Computed values

With r2SCAN+rVV10, we obtain for Ca<sub>3</sub>InN (Pm-3m, No. 221) a net magnetic moment of 0.00 μB/atom.

Calculations on Cs<sub>2</sub>Au (Fm-3m, No. 225) with DFT-r2SCAN yield a width of the clear window above the lowest plasmon of 1.18 eV, a width of the hyperbolic range of photon energy of 0.00 eV, a chroma C* of 71, a lightness L* of 48, a redness a* of 53 and a yellowness b* of 47.